r²SCAN+rVV10 gives Ni5Ga6 (space group C2/m) a DOS near EF (about ±0.4 eV) of 0.398 states/eV per atom.
r²SCAN+SOC predicts that Ti7PtC5 (space group R-3m) (middle impurity pair) (remark: doubtful: it includes the strain energy of another functional's geometry) has a pair association energy (negative favors association) of -0.467 eV.
HISS gives a Zn atom occupying an Al lattice site (ZnAl) in Ni2AlO4 (space group I41/amd) (1-in-4 replacement) a total spin magnetic moment of the cell of 11 Bohr magnetons.
vdW-DF2 predicts that Sr3InO (space group Pm-3m) (remark: doubtful: the average over energy may be far from the value at the Fermi level itself, and can even change the other way) has a DOS near EF (about ±0.4 eV) of 0.697 states/eV per atom.
PET-OMat-S (machine-learned potential) gives CoNi2Cu2 (space group P-3m1) an arithmetic mean of the Voigt and Reuss shear moduli of 73.31 GPa, a Hill-averaged Young's modulus of 192.8 GPa, an elastic tensor component C11 of 292.8 GPa, an elastic tensor component C12 of 135.3 GPa, an elastic tensor component C13 of 96.61 GPa and an elastic tensor component C33 of 317.5 GPa.
DFT-HSE06 predicts that the (001) facet of Mg2Pd2Ga3 (space group C2/m) (18.6 Å thick) (remark: doubtful: it includes the strain energy of another functional's geometry) has a surface energy per unit area of 1.3 J m-2.
DFT-PBEsol predicts that a neutral Mo vacancy defect (VMo) (15-fold site) in Mo4Fe3 (space group Cmmm) (42 atoms/cell) (remark: doubtful) has a DOS near EF (about ±0.4 eV) of 0.996 states/eV per atom, a total spin magnetic moment of the cell of 0.000 Bohr magnetons and a highest spin moment of any atom of 1.201 Bohr magnetons.
DFT-r2SCAN gives a W atom occupying a vanadium lattice site (W_V) (site 1 of 3) in TiTa2V3C3 (space group P3m1) (1-in-12 replacement) a DOS near EF (about ±0.4 eV) of 0.530 states/eV per atom.
DFT-r2SCAN predicts that a neutral H self-interstitial (H_i) in K3TeH (space group Pm-3m) (40 atoms/cell) has a largest atomic shift in the host crystal of 0.144 Å.
DFT-r2SCAN predicts that Ag2CuSbTe4 (space group I-42m) has a DOS near EF (about ±0.2 eV) of 0.352 states/eV per atom.
DFT-r2SCAN gives a Fe atom occupying a Ti lattice site (FeTi) in β-Ti3Au (space group Pm-3n) (1-in-24 replacement) (remark: doubtful: the cells may be in different spin or electronic states, so their differences needn't come from the stated change) a DOS near EF (about ±0.4 eV) of 0.845 states/eV per atom.
r²SCAN+SOC predicts that the (010) facet of Sc2GaAlN4 (space group C2/m) (7.7 Å thick) (remark: doubtful: it includes the strain energy of another functional's geometry) has a surface energy per unit area of 2.7 J m-2.
DFT-PBEsol predicts that Cs3RbK2Sb2 (space group P3m1) has a heat of formation of -0.4 eV/atom.
MS-PBEl predicts that In6NSb3As2 (space group Cm) has a DOS near EF (about ±0.4 eV) of 0.124 states/eV per atom.
HSE06+D3 gives an isolated sheet of HfZrSSe3 (space group Cm) (layer count 2) (remark: doubtful) an ionization potential of 6.3 eV.
PBEsol+D3(BJ) predicts that a neutral P vacancy defect (VP) (site 1 of 4) in Ga6P4AsSb (space group P3m1) (vs. pure elements, 36 atoms/cell) (remark: doubtful: it includes the strain energy of another functional's geometry) has an energy of formation of 3.1 eV.
HISS gives Sr2YRh4Sb3 (space group P-4m2) (remark: doubtful: the average over energy may be far from the value at the Fermi level itself, and can even change the other way) a DOS near EF (about ±0.4 eV) of 0.439 states/eV per atom.
MACE-MPA-0 (machine-learned potential) gives WRu2Zn (space group P4/mmm) a mean atomic volume of 14 Å3/atom.
BEEF-vdW predicts that the (11-20) surface of MnCuGa (space group P-6m2) (8.1 Å film) has a magnetization M of 1.1 μB/atom.
WC predicts that Mn2FeGe (space group F-43m) (remark: doubtful) has a magnetization M of 0.5 μB/atom.
SOGGA11 predicts that a neutral Cr-on-Ti antisite (Cr_Ti) in TiV2Cr (space group P4/mmm) (32 atoms/cell) has a DOS near EF (about ±0.4 eV) of 1.439 states/eV per atom.
DFT-HSE06 gives the (110) facet of Ti3MnPd4 (space group P4/mmm) (8.7 Å thick) a calculated E_gap of 0.0 eV.
DFT-HSE06 predicts that the (001) facet of ZnVO3 (space group P-1) (19.9 Å thick) has an average nearest-neighbor distance of 1.806 Å, a film thickness t from the outermost nuclear positions of 18.76 Å and a minimum nearest-neighbour distance of 1.656 Å.
DFT-PBEsol predicts that a neutral Ni vacancy in CaNi4Sb2 (space group P42/mnm) (28-atom cell) has a DOS near EF (about ±0.4 eV) of 0.873 states/eV per atom.